First-principles data

* rhombohedral InYTeSe [R3m, No. 160]: r2SCAN+rVV10 rms atomic displacement of yttrium per Cartesian direction at 298 K 0.112 Å, rms atomic displacement of indium per Cartesian direction at 298 K 0.175 Å, rms atomic displacement of tellurium per Cartesian direction at 298 K 0.115 Å, rms atomic displacement of selenium per Cartesian direction at 298 K 0.112 Å
* rhombohedral RhKF₆ [R-3, No. 148]: r²SCAN u_rms of K along c at 298 K 0.158 Å, u_rms of K perpendicular to c at 298 K 0.187 Å, u_rms of Rh along c at 298 K 0.131 Å, u_rms of Rh perpendicular to c at 298 K 0.135 Å, u_rms of F along c at 298 K 0.196 Å, u_rms of F perpendicular to c at 298 K 0.178 Å
* La5Pd2O12 [C2/m]: r²SCAN vibrational free energy at 50 K 56 meV/atom, vibrational free energy at 100 K 54 meV/atom, vibrational free energy at 200 K 43 meV/atom, vibrational free energy at 298 K 24 meV/atom, vibrational free energy at 600 K -72 meV/atom, vibrational free energy at 1000 K -256 meV/atom
* TaSbF10 [P-1]: r2SCAN+rVV10 vibrational free energy at 50 K 57 meV/atom, vibrational free energy at 100 K 54 meV/atom, vibrational free energy at 200 K 39 meV/atom, vibrational free energy at 298 K 16 meV/atom, vibrational free energy at 600 K -91 meV/atom, vibrational free energy at 1000 K -290 meV/atom
* tetragonal Zn₂OSe [I-42d, No. 122]: r²SCAN phonon cut-off frequency ν_max 497 cm⁻¹, ωLO,max at Γ 497 cm⁻¹, phonon band centre 226 cm⁻¹, Debye temperature from the mean phonon frequency 433 K, max. phononic bandgap width 149 cm⁻¹, phonon zero-point energy EZP 42.0 meV/atom
* cubic InYF₆ [Fm-3m, No. 225], hole carriers: r2SCAN + SOC thermoelectric power at 300 K and a carrier density of 1e+18 cm⁻³ 831 μV/K, thermoelectric power at 300 K and a carrier density of 1e+19 cm⁻³ 633 μV/K, thermoelectric power at 300 K and a carrier density of 1e+20 cm⁻³ 435 μV/K, thermoelectric power at 300 K and a carrier density of 1e+21 cm⁻³ 238 μV/K
* orthorhombic GaNiNd [Pnma, No. 62]: r²SCAN maximum phonon energy 26 meV
* triclinic ordered Hf₀.₇₅Zr₀.₂₅O₂ [P1, No. 1]: r²SCAN mass-specific heat capacity at 300 K 0.304 kJ/(kg K)
* orthorhombic In₂GeS₄ [Pnma, No. 62], electrons as charge carriers: HSE06 + SOC thermoelectric power at 900 K and a carrier density of 1e+18 cm⁻³ -485 μV/K, thermoelectric power at 900 K and a carrier density of 1e+19 cm⁻³ -290 μV/K, thermoelectric power at 900 K and a carrier density of 1e+20 cm⁻³ -126 μV/K
* monoclinic VSrO₃ [P2₁/m, No. 11]: r2SCAN+U constant-volume specific heat capacity at 298 K 0.518 kJ/(kg K)
* rutile manganese(IV) oxide: r2SCAN+U vibrational free energy at 50 K 83 meV/atom, vibrational free energy at 100 K 82 meV/atom, vibrational free energy at 200 K 78 meV/atom, vibrational free energy at 298 K 67 meV/atom, vibrational free energy at 600 K 3 meV/atom, vibrational free energy at 1000 K -136 meV/atom
* rhombohedral ScMg₂BiO₆ [R3, No. 146]: r²SCAN powder SHG coefficient 7.49 pm/V, maximum SHG coefficient d for parallel pump and harmonic polarizations 10.6 pm/V, Miller's delta 0.196 pm/V